Simulation summary

## ZnPS3, sheet
GGA-PBEsol results
ionization potential: 6.36 eV

## ordered AlAs0.2Sb0.8 (space group Imm2), (1 0 0)-oriented surface, 8.6 Å film
PBEsol+D3(BJ) results
ionization potential: 4.86 eV

## Hf2ZrS4Te2 (space group C2/m), sheet, 2 layers
SCAN+rVV10 results
ionization potential: 5.19 eV

## clinopyroxene CaZnGe2O6, (0 0 1)-oriented surface, 7.9 Å film
EV93 results
ionization potential: 5.99 eV

## ZrTiO4 (space group P-421m), (100) surface, 7.1 Å film
LDA+U results
ionization potential: 7.66 eV

## francium niobium fluoride FrNbF6 (space group R-3), (11-20)-oriented surface, 12.2 Å film
HSE results
ionization potential: 11.03 eV

## LaBiO2Te (space group I4mm), (1 0 0)-oriented surface, 4.0 Å film
GGA-PBEsol results
ionization potential: 4.52 eV

## MgAgP (space group F-43m), (110) surface, 4.3 Å film
TASK results
ionization potential: 3.90 eV

## NpCl3 (space group P63/m), (0001) surface, 6.3 Å film
HSEsol results
ionization potential: 5.68 eV

## rubidium potassium phosphide RbK2P (space group Fm-3m), (1 1 0)-oriented surface, 14.0 Å film
r²SCAN results
ionization potential: 2.49 eV

## RbLi2SbBr6 (space group R-3), (11-20)-oriented surface, 10.3 Å film
LDA results
ionization potential: 6.65 eV

## silver metaborate (space group C2/c), (1 0 0)-oriented surface, 8.7 Å film
r²SCAN results
ionization potential: 6.29 eV